Simulation summary

amorphous InGaZnO4 (cooled at 3 K/ps), O atom (neighbours Ga at 1.88 Å (which has 4 O), Ga at 1.88 Å (5 O), In at 2.07 Å (5 O); 3.93 Å from the defect) at an O vacancy (charge 0; the missing O was bonded to 2 In, 1 Ga and 1 Zn; nearest metals Zn at 1.5 Å, In at 1.9 Å, Ga at 2.1 Å, In at 3.0 Å and Ga at 3.6 Å) / LAK on r2SCAN geometries (remark: such values missed their lab check; a learned potential made the glass; includes a lasting rearrangement of the glass) / quadrupole coupling C_Q of ¹⁷O 5.02 MHz / field-gradient asymmetry η 0.29
a-In–Ga–Zn–O with cation ratio In:Ga:Zn = 2:1:1, O atom (bonded to 2 Ga and 2 Zn; 3.32 Å from the defect) at interstitial H (charge -1; as H on metal; nearest metals Ga at 1.7 Å, Ga at 1.7 Å, Ga at 2.8 Å, Ga at 3.1 Å and Zn at 3.3 Å) / r2SCAN (remark: such values missed their lab check; a learned potential made the glass; usually not the lowest form at this charge) / quadrupole coupling C_Q of ¹⁷O -3.18 MHz / field-gradient asymmetry η 0.63
amorphous In-Ga-Zn oxide (In:Ga:Zn = 4:1:1), O atom (bonded to 2 In, 1 Ga and 1 Zn; 3.50 Å from the defect) at interstitial H (charge -1; as a hydroxyl; nearest metals In at 2.3 Å, Zn at 2.4 Å, In at 2.6 Å, In at 2.7 Å and In at 3.4 Å) / LAK on r2SCAN geometries (remark: such values missed their lab check; a learned potential made the glass; it may ionize in a larger cell; metals trap two of the electrons, and in HSE06 such forms are almost never as stable as charge +1; includes a lasting rearrangement of the glass) / quadrupole coupling C_Q of ¹⁷O -2.75 MHz